Formula & System & Functional & Remark & Result \\
\hline
(2×2)-O_fcc/Ir(111) at θ_O = 0.25 & C atom (bonded to 2 C and N, and to Ir of the surface) of intact adsorbed aniline, coverage 0.98 × 10¹⁴ cm⁻² & RPBE ΔSCF on r2SCAN+rVV10 geometries & not checked against measurements; a bond of the surface opens & core-level C 1s binding-energy shift (relative to C bonded to N and 2 C in gaseous aniline, after adding the adsorbate-free surface's work function) 0.00 eV \\
aqueous cleavage of the Si-Si bond of Si(BH3⁻)(SiH3)(OH)-SiH3 (a cluster model of silicon with boron) by HF2⁻ & direct mechanism with no adduct intermediate, 3 additional explicit waters, etchant concentration 1 mol/L & r2SCAN-D4/SMD//B3LYP-D4 & this method missed its lab check; continuum solvation is poor at so high a charge & activation free energy at 25 °C (largest rise from the reactants or any earlier minimum) 88.4 kJ mol⁻¹; log₁₀(k_TST/s⁻¹) per bond (25 °C, [etchant] = 1 M) -2.7 \\